- one Mo adatom on strained Co(0001) (ε$_{xx}$ = ε$_{yy}$ = +3%): RPBE (remark: functionals disagree on its spin) distance to the nearest Co atom (at its lowest site) 2.23 Å, height above the clean surface's outermost atom (at its lowest site) 1.55 Å, Bader charge (at its lowest site) 0.35 e, magnitude of its Hirshfeld spin moment (at its lowest site) 1.03 μB, energy in the hcp hollow less that in the fcc hollow -0.315 eV
- dissociation of CH$_{2}$C* into CH$_{2}$* and C* on Si-terminated C49 TiSi$_{2}$(021) (lattice parameters a < c < b): harmonic transition-state theory on r2SCAN+rVV10//rev-vdW-DF2 (remark: the same calculation in rev-vdW-DF2 missed its lab check on barriers) log10 of the forward rate constant in s⁻¹ (200 °C) 2.3, log10 of the forward rate constant in s⁻¹ (300 °C) 4.1, log10 of the forward rate constant in s⁻¹ (400 °C) 5.4, log10 of the backward rate constant in s⁻¹ (300 °C, per site at unit coverages) 0.0
- gaseous As(NH2), name: amidoarsenic: B2GP-PLYP-D3(BJ)//ωB97X-D3(BJ) (remark: not checked against measurements) anion vertical detachment energy 0.67 eV
- cyclopentadienyl dissociation to cyclo[CCHCHCHCH] + H on CoSi$_{2}$(110) (Co/Si-terminated, all species adsorbed): harmonic transition-state theory on r2SCAN+rVV10//rev-vdW-DF2 (remark: the same calculation in rev-vdW-DF2 missed its lab check on barriers) log10 of the forward rate constant in s⁻¹ (200 °C) 3.0, log10 of the forward rate constant in s⁻¹ (300 °C) 4.9, log10 of the forward rate constant in s⁻¹ (400 °C) 6.3, log10 of the backward rate constant in s⁻¹ (300 °C, per site at unit coverages) 5.3
- an O vacancy with added N near the interface of amorphous SiO2 on amorphous InGaZnO4, 0.8 Å into the amorphous InGaZnO4 from interface 1: HISS (remark: one site in one model; the passivant doesn't stay bonded at the defect; includes a wider rearrangement of the stack; an unsure charge correction; its depth differs with its charge; the same calculation in HSE06 missed its lab check) transition level above valence band of amorphous InGaZnO4 (+4/+3) 2.44 eV
- a single Cu adatom on two layers of pseudomorphic Pd on W(110): r2SCAN+rVV10 (remark: not checked against measurements; the added element's arrangement is assumed) hopping diffusion barrier in the easiest direction 0.499 eV
- interstitially incorporated Na in amorphous Ta$_{2}$O$_{5}$, +1 charge state, Fermi level at the middle of the gap, averaged over supercells using the most stable site in each: DFT-r2SCAN (remark: not checked against measurements; a learned potential made the glass) solution energy (against bulk Na) -3.13 eV, solution energy (against a free Na atom) -4.20 eV
- wurtzite ZnO in P63mc, K on Zn's site, charge -1: DFT-r2SCAN (remark: such values missed their lab check) initial-state O 1s binding-energy shift from the perfect crystal (mean over 3 atoms 2.4 Å from the defect's centre) -1.36 eV, initial-state O 1s binding-energy shift from the perfect crystal (one atom 2.5 Å from the defect's centre) -1.20 eV, initial-state O 1s binding-energy shift from the perfect crystal (one atom 3.3 Å from the defect's centre) -0.21 eV, initial-state O 1s binding-energy shift from the perfect crystal (mean over 3 atoms 5.0 Å from the defect's centre) -0.47 eV
- bilayer MoS$_{2}$ (0° twist, sliding from AbA BcB to AbA CaC), anion sites in capitals, lowest plane first, at a biaxial strain of +1%: optB86b-vdW (remark: the same calculation in r2SCAN+rVV10 missed its lab check; sensitive to the choice of valence shells) width of a shear domain wall (Frenkel-Kontorova model) 3.78 nm
- aqueous [SbOF$_{2}$(OH)$_{3}$]²⁻ ion, S = 0 state in an octahedral environment: ωB97M-V/SMD//B3LYP-D4 with no outer waters Wiberg bond order from Sb to F 0.40, Wiberg bond order from Sb to oxo 0.93, lowest Wiberg bond order from Sb to hydroxide 0.53, highest Wiberg bond order from Sb to hydroxide 0.56
- amorphous SiO2 with 4.1 OH per nm², reaction O-H* + HfCp2Me2 → O-Hf(C5H5)Me2* + CpH (HfCp2Me2 = bis(cyclopentadienyl)dimethylhafnium), 1.45 nm² cell: HSE06-D3(BJ)//r2SCAN+rVV10 (remark: r2SCAN+rVV10 missed its lab check on barriers; one patch of a glass that a learned potential made; the saddle may be that of another motion; the slab has a lower form) activation barrier (from the adsorbed state) 1.64 eV, transition-state energy (relative to the separated reactants) 0.29 eV
- TiO$_{2}$ in non-crystalline form, one H2O molecule, guest at the saddle point in one glass model's migration bottleneck, inside a ring with 5 Ti and 5 O members, centred 1.6 Å from the nearest atom before gas insertion, tightest contact H to O 1.48 Å: r2SCAN+rVV10 (remark: a learned potential made the glass; bonds of the glass change; for the intact gas, which may also react with the glass; a lower path may be missing) Bader charge of the molecule 0.01 e, longest bond length in the molecule 1.000 Å, largest displacement of an atom of the glass 1.13 Å, strain energy of the glass 2.28 eV
- alpha-alumina, O–O defect pair (O$_{\mathrm{i}}$–O$_{\mathrm{i}}$), lowest-energy configuration for each charge state: DD-r2SCAN (remark: not checked against measurements) transition level above valence band (+2/+1) 1.96 eV, pressure coefficient of the transition level's height above the valence band (+2/+1) -19 meV/GPa, pressure coefficient of the transition level's depth below the conduction band (+2/+1) 69 meV/GPa
- m-HfO$_{2}$ (P21/c), on a (101) polar-phase template at -2% epitaxial strain, each phase in its own minimum-energy orientation: DFT (LDA) (remark: not checked against measurements; the monoclinic phase is strongly distorted) theoretical band gap 4.46 eV
- silicon, O–H defect pair (O$_{\mathrm{i}}$–H$_{\mathrm{i}}$), charge 0, spin 1/2, about Cs symmetry, nucleus: Si with 1 O at 1.65 Å and 3 Si at 2.33 to 2.35 Å, 4.47 Å from the atom with the most spin: r2SCAN on HSE06 geometries (remark: this charge is never the stable one; probably depends on the cell's size; the isotropic part lacks core polarization) isotropic ²⁹Si hyperfine coupling a -19.1 MHz, axial ²⁹Si hyperfine coupling b (A∥ = a + 2b) -0.78 MHz
- 4H-silicon carbide, Pb substituting for C (Pb$_{\mathrm{C}}$), 4H polytype, C(h) site, q = 0: HSE06 (partly with r2SCAN force constants) + T-matrix (remark: not checked against measurements; from a small supercell, whose images affect the defect strongly) resonant phonon-scattering frequency 3.1 THz
- amorphous HfO2 on amorphous SiO2, Si atom (bonded to 3 O at 1.73 to 1.74 Å; 1.8 Å from the defect's centre; 3.2 Å into the amorphous SiO2 from the interface) at an O vacancy (charge -2; 3.1 Å into the amorphous SiO2 from the interface) in a stack: PBEsol ΔSCF on HSE06 geometries (remark: atoms' shifts narrowly missed their lab check; one small model of the interface; the frozen core made Si's shifts 12% too large in test molecules; not converged with the cell's size) core-level Si 2p binding-energy shift (relative to the mean line inside the amorphous SiO2 without the defect) -3.62 eV, initial-state part of the Si 2p shift (relative to the mean line inside the amorphous SiO2 without the defect) -2.84 eV
- tantalum disilicide in P6$_{2}$22, freestanding [2-1-10]-oriented nanowire, 0.48 nm in diameter,, 6-atom Ta$_{2}$Si$_{4}$ repeat unit, axial transport at 300 K: PBEsol on rescaled r2SCAN geometries (remark: not checked against measurements; partly reconstructed from the ideal cut; gapped, so only thermal carriers conduct and the value is very unsure) ballistic conductance 0.780 G₀, ballistic conductance per cross-sectional area 0.335 ×10¹⁵ S/m², ratio to the bulk's ballistic conductance per area 0.897, ratio to the bulk's conductivity (at the same constant relaxation time) 0.803
- B$_{2}$H$_{6}$(ads) on bare cubic-phase TaN(100), distorted, molecular adsorption, coverage 0.65 nm⁻²: rev-vdW-DF2 (remark: the thin slab distorts; the surface is metastable, as it has a lower form; at best metastable, as a reacted form is lower in r2SCAN+rVV10) shortest bond from adsorbate H to surface Ta 2.08 Å
- c-boron nitride, Ta interstitial defect (Ta$_{\mathrm{i}}$), chemical potentials referenced to the elemental phases: DFT-HSE06 (remark: a lower state may be missing; not converged with the cell's size; the guest may have taken a host atom's site; a hybrid suits this metal reservoir poorly; not checked against measurements) formation energy with Fermi level in mid gap 19.27 eV, most stable charge with Fermi level in mid gap 1 e, formation energy with Fermi level at valence band top (charge +1) 16.38 eV
- Sc-doped GaN in the planar-constrained layered hexagonal phase (33.3% cation substitution, dopants sequentially filling neighboring (0001) planes), Ga$_{32}$Sc$_{16}$N$_{48}$ supercell, cell shape and volume relaxed to zero stress: HSE06 on r2SCAN+rVV10 geometries (remark: not checked against measurements) energy relative to the wurtzite phase 236.1 meV per formula unit
- a-InGaZnO$_{4}$ at a low density of 4.75 g/cm³, O atom (neighbours Zn at 1.85 Å (which has 3 O), Ga at 1.90 Å (4 O), In at 2.12 Å (3 O); 2.68 Å from the defect) at an O vacancy (charge 0; the missing O was bonded to 2 In and 1 Zn; nearest metals In at 2.1 Å, In at 2.2 Å, Zn at 2.5 Å, Zn at 2.8 Å and Zn at 3.6 Å), broadening width 1 eV, energies corrected to reproduce the experimental peak in ZnO: LAK with a full core hole on r2SCAN geometries (remark: such values missed their lab check; a learned potential made the glass) onset of the O K-edge absorption (where the cross-section reaches 0.25 Mb) 531.36 eV, centroid of the O K-edge absorption (over 528 to 548 eV) 538.45 eV, peak energy of the O K-edge absorption (1st of 3 peaks) 534.6 eV, peak energy of the O K-edge absorption (2nd of 3 peaks) 537.9 eV, peak energy of the O K-edge absorption (3rd of 3 peaks) 547.2 eV
- Al(CH$_{3}$)$_{2}$F_ads on rhodium (211): rev-vdW-DF2 (remark: this method missed its lab check on binding energies; some starts fell apart, so it may be short-lived) harmonic free energy of adsorption at 10 Pa (200 °C) -1.02 eV, harmonic free energy of adsorption at 10 Pa (300 °C) -0.76 eV, harmonic free energy of adsorption at 10 Pa (400 °C) -0.50 eV
- CH$_{3}$CH$_{2}$CHC(ads) → CH$_{3}$CHCHC(ads) + H(ads) on Al-terminated RuAl(100): harmonic transition-state theory on optB88-vdW//rev-vdW-DF2 (remark: the same calculation in rev-vdW-DF2 missed its lab check on barriers) log10 of the forward rate constant in s⁻¹ (200 °C) 4.3, log10 of the forward rate constant in s⁻¹ (300 °C) 5.7, log10 of the forward rate constant in s⁻¹ (400 °C) 6.8, log10 of the backward rate constant in s⁻¹ (300 °C, per site at unit coverages) 3.8